Computed values

Si dangling bond (backed by two Ge and one O) with As in place of the Si near the interface of HfO2/SiO2 on Si0.75Ge0.25(001) strained to Si, interface 4: lower (001) face of Si0.75Ge0.25 abutting SiO2, 0.4 Å into Si0.75Ge0.25 by HSE06 (remark: one site in one model; not checked against measurements) => passivation reaction energy (negative if exothermic) exchanging atoms with grey As and Si (Fermi level at mid-gap of Si0.75Ge0.25) -0.17 eV